Simulation summary

Formula & Space group & System & Theory & Remark & Volume [Å³ per atom] \\
\hline
ZrNb3Si2 & Fmm2 & +2% biaxial strain in the (010) plane & r2SCAN meta-GGA & - & 17.4 \\
F & Cmce & - & r2SCAN+D3(BJ) & doubtful & 12.8 \\
CaPdCu intermetallic & Imma & - & SevenNet-0 (machine-learned potential) & - & 18.2 \\
WGa$_{12}$ intermetallic & Im-3 & - & r2SCAN meta-GGA & doubtful & 17.8 \\
In6AlGaPtO8 & F-43m & - & DFT (PBEsol) & - & 14.6 \\
Ta$_{3}$NbCo$_{8}$Ga$_{4}$ intermetallic & Pm-3m & in the ferromagnetic phase & DFT (PBEsol) & - & 12.7 \\
yttrium scandium oxide Y$_{3}$ScO$_{6}$ & R-3 & (10-10) in-plane biaxial strain of +2.25% & HSE06 hybrid DFT & - & 14.4 \\
MgNa2SnS4 & P-42m & - & HSE06 hybrid DFT & - & 26.0 \\